Calculated properties

r²SCAN+rVV10 predicts that the etch step *AlF2 + HF(g) → *AlF2-F + H (on 1 O), where F is shared with Al (HF splitting its H-F bond; once the site has reacted with 2 HF) on clean (1-102) face of α-phase Al2O3 (1.22 nm² cell) has a highest occupied level of the slab relative to the vacuum level before reaction of -6.67 eV, a LUMO level of the slab before the etch step (E_vac = 0) of -2.00 eV and a Δμ⊥ per cell (initial surface → adsorbed products, outward positive) of -0.22 e Å.

r²SCAN+rVV10 gives the etch step (*Si)SnF3 → *SiF + SnF2(g) (SnF2 leaving; once the site has reacted with 2 F2; Sn in place of the reacting Si atom) on Si(100)-(2×1), with one F on each dimer atom (1.18 nm² cell) (remark: its k-points omit Γ, so the gap may be too wide; may include the relief of strain in an etched pit) a vacuum-referenced energy of the slab's highest occupied state after reaction and desorption of any volatile product of -6.84 eV and an E_LUMO − E_vac of the slab (after the step, any gaseous product desorbed) of -5.28 eV.

r²SCAN+rVV10 predicts that the etch step (*CH2)Si(CH3)3 + HF(g) → *CH3 + SiF(CH3)3(g) (HF breaking the last Si-C back bond) on (101) surface of α-cristobalite SiO2 with a single-silanol density of 4.9 nm⁻² (1.63 nm² cell) has a vacuum-referenced energy of the slab's highest occupied state after reaction and desorption of any volatile product of -7.98 eV, an E_LUMO − E_vac of the slab (after the step, any gaseous product desorbed) of -1.40 eV and a Δμ⊥ per cell (outward positive, post-step minus pre-step surface, any gas product gone) of 0.00 e Å.

r²SCAN+rVV10 gives the etch step (*N)2SiF2 + HCl(g) → (*N)SiClF2 + *NH (HCl breaking the Si-N back bond; once the site has reacted with 1 HF; the site also has a dative bond to *NH2) on β-Si3N4(0001) with 6.0 F and 6.0 NH per nm² (1.50 nm² cell) (remark: one edge is a state of the slab's back) a highest occupied level of the slab relative to the vacuum level before reaction of -6.47 eV and a LUMO level of the slab before the etch step (E_vac = 0) of -1.86 eV.